According to HSE03, a (010)-oriented monoclinic Co2Ag3Al3 surface [Cm] (5.7 Å film) has a density of states within about 0.2 eV of the Fermi level of 0.257 states/eV per atom, a spin polarisation near the Fermi level of 0.97 % and a largest spin moment on one atom of 1.964 μB.
According to DFT (LDA), ZrTiCu [I4mm] has a density of states within about 0.2 eV of the Fermi level of 0.681 states/eV per atom and a mean Fermi velocity of 3.261 10⁵ m/s.
According to DFT-r2SCAN, a (100)-oriented tetragonal LaRhGa3 surface [I4mm] (4.3 Å film) has a density of states within about 0.2 eV of the Fermi level of 0.968 states/eV per atom.
According to DFT-r2SCAN, a (001)-oriented orthorhombic MgZr3 surface [Pmmn] (11.0 Å film) has a density of states within about 0.2 eV of the Fermi level of 0.872 states/eV per atom.
At the MS-B86bl level, a (110)-oriented tetragonal InSn2Se4 surface [I-42d] (10.4 Å film) shows a density of states within about 0.2 eV of the Fermi level of 0.395 states/eV per atom.
At the HISS level, trigonal Fe5Sn [P-3m1] shows a density of states within about 0.2 eV of the Fermi level of 0.183 states/eV per atom, a spin polarisation near the Fermi level of 20.78 % and a largest spin moment on one atom of 3.070 μB.
According to optB88-vdW, a (100)-oriented monoclinic Ni7Zn3 surface [C2/m] (12.4 Å film) has a density of states within about 0.2 eV of the Fermi level of 1.075 states/eV per atom, a spin polarisation near the Fermi level of -38.64 % and a largest spin moment on one atom of 0.421 μB.
At the DFT-HSE06 level, tetragonal Ti3TaIn2 [P4/mmm] shows a density of states within about 0.2 eV of the Fermi level of 0.349 states/eV per atom.
At the MGGAC level, a (110)-oriented cubic HfPdAgIn surface [F-43m] (9.3 Å film) shows a density of states within about 0.2 eV of the Fermi level of 0.692 states/eV per atom.
According to DFT-PBEsol, a thin film exposing the (001) face of Co2PtNi2 (about 8 Å thick ({110} on the underlying tetragonal axes), with Fe for the outermost Co) has a density of states within about 0.2 eV of the Fermi level of 0.965 states/eV per atom, a spin polarisation near the Fermi level of -59.94 % and a largest spin moment on one atom of 3.150 μB.
According to TM, a thin film exposing the (010) face of YPtAg (about 14 Å thick (on the ordered crystal's own axes), with Lu for the outermost Y) has a density of states within about 0.2 eV of the Fermi level of 0.429 states/eV per atom.
According to DFT-PBEsol, a (100)-oriented tetragonal VNbO4 surface [P-421m] (9.4 Å film) has a density of states within about 0.2 eV of the Fermi level of 0.417 states/eV per atom, a spin polarisation near the Fermi level of 94.44 % and a largest spin moment on one atom of 1.805 μB.